RPBE//rev-vdW-DF2 predicts that an adlayer of atomic N on Al/Cu-terminated η2-CuAl(001) (axes b < c < a) (1.23 nm² cell) (remark: not checked against measurements; the surface itself rearranges; lies above a mixture of thinner and denser layers in rev-vdW-DF2) has a mean energy of formation per adsorbate from N2(g) at 2.4 per nm² of -0.17 eV, a mean energy of formation per adsorbate from N2(g) at 4.1 per nm² of -0.22 eV and a mean energy of formation per adsorbate from N2(g) at 6.5 per nm² of -0.31 eV.

RPBE//rev-vdW-DF2 predicts that an adlayer of Cp on Al/Cu-terminated θ-CuAl2(101) (periodic surface cell of 1.88 square nanometres) (remark: not checked against measurements) has an adlayer formation energy per adsorbate at 0.5/nm², with gaseous CH4 and H2 as reference states of 6.55 eV, an adlayer formation energy per adsorbate at 1.1/nm², with gaseous CH4 and H2 as reference states of 6.61 eV, an adlayer formation energy per adsorbate at 1.6/nm², with gaseous CH4 and H2 as reference states of 6.64 eV, an adlayer formation energy per adsorbate at 2.1/nm², with gaseous CH4 and H2 as reference states of 6.68 eV, an adlayer formation energy per adsorbate at 3.2/nm², with gaseous CH4 and H2 as reference states of 6.92 eV and an adlayer formation energy per adsorbate at 4.3/nm², with gaseous CH4 and H2 as reference states of 7.16 eV.

RPBE//rev-vdW-DF2 gives atomic F adlayer on Al-terminated Ni2Al3(10-11) (periodic surface cell of 1.21 square nanometres) (remark: not checked against measurements) a mean energy of formation per adsorbate from F2(g) at 0.8 per nm² of -4.60 eV and a mean energy of formation per adsorbate from F2(g) at 4.1 per nm² of -4.46 eV.

optB88-vdW//rev-vdW-DF2 gives an adlayer of IrCp on Ir(100) (periodic surface cell of 1.19 square nanometres) (remark: not checked against measurements) an E_f per adsorbate at 0.8 nm⁻² (average, referenced to Ir(s), CH4(g) and H2(g)) of 3.88 eV, an E_f per adsorbate at 1.7 nm⁻² (average, referenced to Ir(s), CH4(g) and H2(g)) of 3.94 eV, an E_f per adsorbate at 2.5 nm⁻² (average, referenced to Ir(s), CH4(g) and H2(g)) of 4.08 eV, an E_f per adsorbate at 3.4 nm⁻² (average, referenced to Ir(s), CH4(g) and H2(g)) of 4.12 eV and an E_f per adsorbate at 4.2 nm⁻² (average, referenced to Ir(s), CH4(g) and H2(g)) of 4.73 eV.

rev-vdW-DF2 gives a layer of C atoms on the Al-terminated (110) facet of D0₂₃-type ZrAl3 (periodic surface cell of 1.47 square nanometres) (remark: not checked against measurements; the surface itself rearranges; lies above a mixture of thinner and denser layers in rev-vdW-DF2) an adlayer formation energy per adsorbate at 4.1/nm², with gaseous CH4 and H2 as reference states of 2.10 eV and an adlayer formation energy per adsorbate at 6.1/nm², with gaseous CH4 and H2 as reference states of 1.92 eV.

r²SCAN+rVV10//rev-vdW-DF2 gives atomic F adlayer on Al-terminated NiAl(100) (periodic surface cell of 1.0 square nanometres) (remark: not checked against measurements; the surface itself rearranges) a mean energy of formation per adsorbate from F2(g) at 14.1 per nm² of -4.89 eV.

r²SCAN+rVV10//rev-vdW-DF2 gives SiH(ads) on Rh(100) (periodic surface cell of 1.16 square nanometres) (remark: a forced packing, past saturation) an adlayer formation energy per adsorbate at 14.6/nm², with gaseous SiH4 and H2 as reference states of -1.90 eV.

optB88-vdW//rev-vdW-DF2 predicts that an adlayer of Cp on Mo/Si-terminated tetragonal MoSi2(110) (1.61 nm² cell) (remark: not checked against measurements; the surface itself rearranges; a forced packing, past saturation) has an adlayer formation energy per adsorbate at 5.6/nm², with gaseous CH4 and H2 as reference states of 6.10 eV.

optB88-vdW//rev-vdW-DF2 predicts that Cp-covered Si-terminated Mo5Si3(110) (periodic surface cell of 1.68 square nanometres) (remark: not checked against measurements) has an adlayer formation energy per adsorbate at 0.6/nm², with gaseous CH4 and H2 as reference states of 5.17 eV, an adlayer formation energy per adsorbate at 1.2/nm², with gaseous CH4 and H2 as reference states of 5.16 eV, an adlayer formation energy per adsorbate at 1.8/nm², with gaseous CH4 and H2 as reference states of 5.16 eV, an adlayer formation energy per adsorbate at 2.4/nm², with gaseous CH4 and H2 as reference states of 5.20 eV, an adlayer formation energy per adsorbate at 3.0/nm², with gaseous CH4 and H2 as reference states of 5.30 eV and an adlayer formation energy per adsorbate at 3.6/nm², with gaseous CH4 and H2 as reference states of 5.33 eV.